Computed values

ωB97X-D3(BJ) predicts that gaseous HfCl3(O2CH) (name: trichloro(formato)hafnium) has a minimum bond angle θ(Cl–Hf–O) of 90 deg, a widest Cl–Hf–O angle of 149 deg and an O–Hf–O angle of 59 deg.